First-principles data

Ru6NiAl7 (space group R-3, rhombohedral), Sn replacing Al (Sn_Al) (next to 2 Ni and 6 Ru), 1 in every 14 substituted; WC; density of states within about 0.4 eV of the Fermi energy: 0.661 states/eV per atom
SrMg2Rh2 (space group I4/mmm), Ca substituting for Mg, 10% Ca; DFT (PBEsol); density of states within about 0.4 eV of the Fermi energy: 0.594 states/eV per atom
NbMo11Al4 (space group Amm2, orthorhombic); r2SCAN+rVV10; density of states within about 0.4 eV of the Fermi energy: 0.391 states/eV per atom
Ca2PdAu (space group P4/mmm, tetragonal), Na replacing Ca (Na_Ca), 1 in every 16 substituted; r2SCAN meta-GGA; density of states within about 0.4 eV of the Fermi energy: 0.400 states/eV per atom
Pt9CuSn2 (space group P4/mmm, tetragonal); HSEsol; density of states within about 0.4 eV of the Fermi energy: 0.530 states/eV per atom
U4Ir4TlIn (space group P4/m); DFT (PBEsol); density of states within about 0.4 eV of the Fermi energy: 2.201 states/eV per atom; spin polarisation near the Fermi level: 29.44 %; maximum spin magnetic moment on a single atom: 0.584 μ_B; alloy formation enthalpy from the P4/mbm parent compounds U2Ir2In and U2Ir2Tl: -0.296 meV/atom
PtSnTe (space group Pca21, orthorhombic); DFT-LDA; density of states within about 0.4 eV of the Fermi energy: 0.171 states/eV per atom
RhPdNiAl (space group F-43m, cubic), neutral Ni on the Pd site (Ni_Pd), simulation box of 32 atoms; r2SCAN+rVV10; density of states within about 0.4 eV of the Fermi energy: 0.703 states/eV per atom; spin polarisation near the Fermi level: -60.91 %; cell spin magnetic moment: 8.417 μ_B; maximum spin magnetic moment on a single atom: 0.934 μ_B
MoAlGe (space group Fmm2, orthorhombic); optB88-vdW; density of states within about 0.4 eV of the Fermi energy: 0.627 states/eV per atom
1T-niobium(IV) selenide (space group P-3m1, trigonal); r2SCAN meta-GGA; density of states within about 0.4 eV of the Fermi energy: 0.526 states/eV per atom
ordered Al0.5In0.5Sb (space group Amm2, orthorhombic); DFT (PBEsol) (remark: doubtful: the cells may differ in a second way, such as a distortion that only some of them made, so their differences needn't come from the stated change); density of states within about 0.4 eV of the Fermi energy: 0.395 states/eV per atom
Y2AgAl8 (space group P4/mmm), neutral Al vacancy (site 1 of 3), 33-atom cell; DFT (PBEsol); density of states within about 0.4 eV of the Fermi energy: 0.346 states/eV per atom
Sc6CoAg2 (space group Amm2, orthorhombic), Zr replacing Sc (Zr_Sc) (site 2 of 4), 1 in every 18 substituted; BEEF-vdW; density of states within about 0.4 eV of the Fermi energy: 1.421 states/eV per atom
ScAuIn (space group P-62m, hexagonal), neutral vacancy on the Au sublattice (V_Au) (next to 3 In and 6 Sc), simulation box of 27 atoms; r2SCAN meta-GGA; density of states within about 0.4 eV of the Fermi energy: 0.407 states/eV per atom
Hf3Sn2Se5Te5 (space group P1, triclinic), neutral vacancy on the Se sublattice (V_Se) (site 2 of 5), simulation box of 30 atoms; HSE06+D3(BJ); density of states within about 0.4 eV of the Fermi energy: 0.140 states/eV per atom
Sr2AuIn3 (space group Cm, monoclinic); mBEEF; density of states within about 0.4 eV of the Fermi energy: 0.442 states/eV per atom